organosilicate glass (SiCOH) with CH3/Si = 2/3 (Si₂₇C₁₈O₄₅H₅₄ model), one H2O molecule, diffusion bottleneck in a single cell, its center 2.37 Å from the closest atom of the guest-free glass, closest contact d(H···H) = 2.08 Å / transition-state theory on r2SCAN+rVV10 (remark: not checked against measurements; the glass is a bond-switching model; may hold only below about 10^5 Pa; a lower path may be missing; uncertain by an order of magnitude or more; a real film may be far more permeable) / log10 of the permeability in mol/(m s Pa) (that cell's, dilute gas, 25 °C): -11.0
amorphous In-Zn oxide (In:Zn = 1:5), Zn atom (bonded to 4 O; 3.07 Å from the defect) at interstitial H (charge -1; as a hydroxyl; nearest metals Zn at 2.3 Å, Zn at 2.3 Å, Zn at 2.6 Å, Zn at 2.7 Å and Zn at 2.9 Å) / DFT-r2SCAN (remark: such values missed their lab check; a learned potential made the glass; it may ionize in a larger cell; metals trap two of the electrons, and in HSE06 such forms are almost never as stable as charge +1) / quadrupole coupling C_Q of ⁶⁷Zn: 21.1 MHz / field-gradient asymmetry η: 0.70
dried amorphous SiO2, with strained, exposed Si and 1.4 free OH per nm², reaction MoCl5 → MoCl4* + Cl* at a full inhibitor layer of butanethiol (bound by BuSH → C4H9S* + H*; 0.7 per nm²), 1.45 nm² cell / r2SCAN+rVV10 (remark: one patch of a glass that a learned potential made; the slab has a lower form) / reacting Mo-O distance at the transition state: 2.08 Å / reacting Cl-Si distance at the transition state: 2.49 Å / reacting Mo-Cl distance at the transition state: 2.56 Å / reacting O-Si distance at the transition state: 1.99 Å
underdense amorphous InGaZnO₄ of density 5.24 g/cm³, O atom (bonded to 2 In, 1 Ga and 1 Zn; 3.28 Å from the defect) at an O vacancy holding one H (charge +1; as H on metal; the missing O was bonded to 2 In and 1 Ga; nearest metals In at 2.0 Å, Ga at 2.0 Å, In at 2.1 Å, Ga at 3.0 Å and In at 3.5 Å) / DFT-r2SCAN (remark: not checked against measurements; a learned potential made the glass; without the cell's charged background, about 0.2 eV higher per unit of positive charge; with the core hole its sign may differ) / initial-state O 1s binding-energy shift (relative to its element's mean in the defect-free film): -0.26 eV / initial-state O 1s binding-energy shift (relative to the same atom without the defect): 0.00 eV
Al1 Mo3 [No. 223], W_Al / LAK + defect scattering theory (remark: not checked against measurements) / residual resistivity in the dilute limit: 34.3 μΩ cm per at.%
rock-salt GaN co-doped with 8.33 at.% Mg and 8.33 at.% Zr (cation basis), relaxed lattice parameters and positions (zero stress), one Ga₄₀Mg₄Zr₄N₄₈ SQS, no configurational averaging / HSE06 on r2SCAN+rVV10 geometries (remark: the same calculation in r2SCAN+rVV10 missed its lab check) / energy relative to the wurtzite phase: 683.5 meV per formula unit
free-standing (100) slab of polar orthorhombic (Pca21) HfO₂ with 12 cation layers, polar axis along c, clean surfaces / one-shot HSE06 on r2SCAN+rVV10 orbitals and geometries (remark: not checked against measurements; the k-mesh can miss a band edge) / electron affinity (from the bulk band edge, mean of both faces): 2.55 eV
3C-SiC [F-43m], Be on Si's site, in its lowest form at each charge / DFT-HSE06 (remark: the spin is unsure; not checked against measurements) / change in formation energy at a hydrostatic volume change of -1.5% (charge 0): -4 meV / change in formation energy at a hydrostatic volume change of +1.5% (charge 0): -4 meV / change in formation energy at -2% biaxial strain in the (001) plane in the most favourable orientation (charge 0): -108 meV / change in formation energy at +2% biaxial strain in the (001) plane in the most favourable orientation (charge 0): -87 meV / change in formation energy at -1% strain under uniaxial stress along [110] in the most favourable orientation (charge 0): -19 meV / change in formation energy at +1% strain under uniaxial stress along [110] in the most favourable orientation (charge 0): -32 meV
clean α-Al₂O₃(0001) surface, C atom (bonded to H and 2 C, and to Al of the surface) of intact adsorbed ZrCp(NMe2)3, coverage 0.73 × 10¹⁴ cm⁻² / HSE06 ΔSCF on r2SCAN+rVV10 geometries (remark: its lab check passed, but had no case like this; partly dissociated, with a bond stretched by over 18%; at best metastable, as a reacted form is lower) / core-level C 1s binding energy (from the vacuum level of the adsorbate-free surface, calibrated to one measured line): 289.40 eV
bilayer of α-In2Se3 (fourfold side up) on α-In2Se3 (fourfold side down) in AbBcA AcBbA stacking, P = 0.5 GPa along the layer normal, ABC notation starting at the bottom, uppercase for anion sites / HSE06-D3(BJ) on r2SCAN+rVV10 geometries (remark: not checked against measurements; a layer's own planes slip at some shifts, so it may keep its form only by symmetry; sensitive to the layer spacing, which this method didn't relax) / energy (enthalpy) relative to AbBcA BaCcB stacking: 195.80 meV per unit cell
dissociative electron capture by Ta(NH₂) to form Ta + NH₂⁻ in the gas phase / PBE0-D3(BJ)//ωB97X-D3(BJ) (remark: not checked against measurements; an atom's spin-orbit lowering may be too small) / thermochemical threshold energy at 0 K: 3.44 eV
free pair of neutral oxygen and lead atoms, lowest state found, positive when the dipole vector (− to +) points toward Pb / scalar-relativistic r2SCAN / dipole moment (1.1 Å apart): -1.94 D / dipole moment (1.2 Å apart): -2.06 D / dipole moment (1.3 Å apart): -0.59 D / dipole moment (1.4 Å apart): 0.61 D / dipole moment (1.5 Å apart): 1.61 D / dipole moment (1.6 Å apart): 2.46 D
gas-phase reaction AlCl2(OtBu) → AlCl2(OH) + Me2C=CH2 / CCSD(T)//PBE0-D3(BJ) (remark: not checked against measurements) / reaction enthalpy at 298 K: 58.7 kJ/mol
the gas-phase abstraction VOCl3 + SiH3 → VOCl2 + SiH3Cl / r2SCAN-D4//ωB97X-D3(BJ) (remark: the same calculation in ωB97M-V missed its lab check on transition metals' reaction enthalpies) / reaction enthalpy at 298 K: -90.8 kJ/mol
interstitial H near the interfaces of SiO₂ on 4H-SiC(0001) and (000-1), 2.4 Å into the 4H-SiC from interface 2, the C face, (000-1), of 4H-SiC against SiO2, bonded to 1 C + 1 Si at charge +1, bonded to 1 C at charge -1 / HISS (remark: one site in one model; shallow levels aren't counted) / stable charge with the Fermi level at the VBM of 4H-SiC: 1 e / stable charge with the Fermi level at the CBM of 4H-SiC: -1 e
gaseous RhH(chd), name: (1,3-cyclohexadiene)hydridorhodium / binary-encounter-Bethe (BEB) theory on Hartree-Fock orbitals with an ωB97M-V threshold (remark: not checked against measurements; Hartree-Fock's electronic state may differ from DFT's) / electron-impact ionization rate coefficient (Maxwellian electrons, kT = 2 eV): 1.1e-15 m³/s / electron-impact ionization rate coefficient (Maxwellian electrons, kT = 3 eV): 6.3e-15 m³/s / electron-impact ionization rate coefficient (Maxwellian electrons, kT = 5 eV): 3.3e-14 m³/s / electron-impact ionization rate coefficient (Maxwellian electrons, kT = 10 eV): 1.5e-13 m³/s
gaseous xenon difluoride (XeF2), Xe atom (bonded to 2 F), molecule in vacuo / RPBE ΔSCF on r2SCAN+rVV10 geometries (remark: its lab check passed, but lacked some of these elements) / core-level Xe 3d5/2 binding energy (from the vacuum level, calibrated to one measured line): 679.47 eV
gas-phase DEA pathway of NbO(NH₂) with NbO⁻ as the ionic fragment and NH₂ as the neutral fragment / CCSD(T)//ωB97X-D3(BJ) (remark: not checked against measurements; some of this molecule's thresholds have a large triples correction) / thermochemical threshold energy at 0 K: 2.37 eV
splitting of surface-bound TiCl₃ into surface-bound TiCl₂ and one chlorine adatom on the silicon/titanium-terminated (131) face of C54 TiSi₂ (a-axis shortest, c-axis longest) / rev-vdW-DF2 / Ti-Cl distance in the transition state (breaking bond): 3.29 Å / magnitude of the transition state's imaginary frequency (rigid slab): 81 cm-1 / net Bader charge on the adsorbate in the transition state: -0.60 e / zero-point correction to the forward barrier: -0.02 eV
gas-phase dissociative electron attachment e⁻ + AuMe(CNMe) → Au(CNMe)⁻ (as loosely held pieces) + CH3, CNMe: methyl isocyanide / CCSD(T)//ωB97X-D3(BJ) (remark: not checked against measurements) / thermochemical threshold energy at 0 K: 1.59 eV
silicon-I, As_Si–V_Si center, charge 0, spin 1/2, about Cs symmetry, nucleus: Si with 4 Si at 2.35 to 2.36 Å, 3.83 Å from the atom with the most spin, mean of 2 alike / PBEsol on HSE06 geometries (remark: the isotropic part lacks core polarization) / isotropic ²⁹Si hyperfine coupling a: -25.2 MHz / axial ²⁹Si hyperfine coupling b (A∥ = a + 2b): -4.27 MHz
H-transfer step from adsorbed CH₃CH₂C to the Mo(321) surface, CH₃CH₂C* → CH₃CHC* + H* / RPBE//rev-vdW-DF2 / activation barrier from the adsorbed reactant: 0.27 eV
AlSb [F-43m], Si on Sb's site, charge -1, no free-carrier scattering, 1e20 defects/cm³ / PBEsol (partly with r2SCAN force constants) + T-matrix and Boltzmann transport (remark: the same calculation in r2SCAN missed its lab check on dopants that give free carriers; the defect's scattering is probably a little low) / reduction of the lattice thermal conductivity at 300 K: 35 % / added thermal resistivity at 300 K: 13 m K/kW
the transition state of the gas-phase ligand exchange MoOCl3 + SiH3N(CH3)2 → MoO(N(CH3)2)Cl2 + SiH3Cl, doublet path / ωB97X-D3(BJ) / Si-Cl distance (forming bond): 2.09 Å / Si-Cl Mayer bond order (forming bond): 0.96